First-principles data

| formula | space group | system | theory | remark | result |
|---|---|---|---|---|---|
| Pd5Sn | - | (110) film, about 9 Å thick ({111} on the underlying cubic axes), with Pt for the outermost Pd | PBEsol | - | mean nearest-neighbor separation 2.731 Å; height difference Δz between the highest and lowest atoms 6.961 Å; nearest-neighbour separation between a substitutional atom and the host film 2.749 Å |
| RuPtZnAl | F-43m | (110) surface, 12.7 Å film | r2SCAN | - | mean nearest-neighbor separation 2.575 Å; height difference between the highest and lowest nuclei in the film 10.94 Å; minimum atomic pair distance r_min 2.539 Å |
| (100) UMn4P2 surface | P42/mnm | 3.5 Å film | PBEsol | doubtful | mean nearest-neighbor separation 2.302 Å; height difference between the highest and lowest nuclei in the film 2.630 Å; minimum atomic pair distance r_min 2.111 Å |
| (110) ScHfZnIn surface | P4mm | 4.5 Å film | r2SCAN | - | mean nearest-neighbor separation 2.820 Å; height difference between the highest and lowest nuclei in the film 2.501 Å; minimum atomic pair distance r_min 2.702 Å |
| Ta2NbWRu2 | Cmmm | (100) surface, 8.9 Å film | r2SCAN | - | mean nearest-neighbor separation 2.677 Å; height difference between the highest and lowest nuclei in the film 6.763 Å; minimum atomic pair distance r_min 2.576 Å |
| (001) NaScGe2O6 pyroxene surface | - | 5.3 Å film | HSE06 | - | mean nearest-neighbor separation 1.794 Å; height difference between the highest and lowest nuclei in the film 5.196 Å; minimum atomic pair distance r_min 1.669 Å |
| WOF3 | Cmcm | nanosheet, 1 layer | r2SCAN+rVV10 | - | mean nearest-neighbor separation 1.889 Å; height difference Δz between the highest and lowest atoms 3.641 Å; lattice parameter a 5.495 Å; unit-cell edge length b 5.531 Å |
| (11-20) WMoGe2 surface | P-6m2 | 6.3 Å film | r2SCAN | - | mean nearest-neighbor separation 2.528 Å; height difference between the highest and lowest nuclei in the film 5.596 Å; minimum atomic pair distance r_min 2.460 Å |